First-principles data

Cu2SiSe3 (space group Cmc21) by r²SCAN => constant-volume specific heat capacity at 298 K 0.353 kJ/(kg K)
tetragonal GdNbO4 by HSE06 => electronic part of the relative permittivity (εel) 4.21, refractive index n 2.05, birefringence δ 0.057, normal-incidence reflectance below the band gap 0.119, electronic polarizability 9.47 Å³ per formula unit
monoclinic NbO2 (space group P21/c), conduction-band electrons by r2SCAN+SOC (remark: The undoped crystal's own electrons and holes change the coefficient by 10 μV/K or more up to 10¹⁹ per cm³ at 600 K and up to 10²⁰ at 900 K, and the second set's often at heavier doping and lower temperature too. Those values hang on the gap, and on giving electrons and holes the same relaxation time. r2SCAN usually makes a gap too narrow. HSE06 gives these bands a gap of 1.16 eV) => S (300 K, doping 1e+18 cm⁻³) -529 uV/K, S (300 K, doping 1e+19 cm⁻³) -336 uV/K, S (300 K, doping 1e+20 cm⁻³) -164 uV/K, S (300 K, doping 1e+21 cm⁻³) -56 uV/K
PtS4F (space group P-1), electrons by r2SCAN+SOC => largest ratio of power factor to scattering time at 300 K 11 ×10¹⁰ W/(m K² s), largest ratio of power factor to scattering time at 600 K 21 ×10¹⁰ W/(m K² s), largest ratio of power factor to scattering time at 900 K 26 ×10¹⁰ W/(m K² s)
BiVO(PO4) (space group P-1) by r2SCAN+U => constant-volume specific heat capacity at 298 K 0.379 kJ/(kg K)
monoclinic AsLi (space group P21/c), hole-type charge carriers by r2SCAN+SOC (remark: The undoped crystal's own electrons and holes change the coefficient by 10 μV/K or more up to 10¹⁹ per cm³ at 900 K, and the second set's often at heavier doping and lower temperature too. Those values hang on the gap, and on giving electrons and holes the same relaxation time. r2SCAN usually makes a gap too narrow. HSE06 gives these bands a gap of 0.98 eV) => S (900 K, doping 1e+18 cm⁻³) 232 uV/K, S (900 K, doping 1e+19 cm⁻³) 421 uV/K, S (900 K, doping 1e+20 cm⁻³) 251 uV/K, S (900 K, doping 1e+21 cm⁻³) 93 uV/K
tetragonal LaMnOSb (space group P4/nmm), at 300 K by r²SCAN => lattice thermal conductivity 6.3 W/mK, lattice thermal conductivity without isotope scattering 6.3 W/mK, lattice thermal conductivity at a grain size of 100 nm 4.1 W/mK, thermal diffusivity α (lattice only) 3.6 mm²/s, constant-volume heat capacity 1.76 MJ/(m³ K), heat-capacity-weighted anharmonic phonon linewidth as a percentage of frequency 1.4
orthorhombic Mg2S2SeZn (space group Cmc21), conduction-band electrons by r2SCAN+SOC => largest ratio of power factor to scattering time at 300 K 2.0 ×10¹⁰ W/(m K² s), largest ratio of power factor to scattering time at 600 K 5.4 ×10¹⁰ W/(m K² s), largest ratio of power factor to scattering time at 900 K 9.8 ×10¹⁰ W/(m K² s)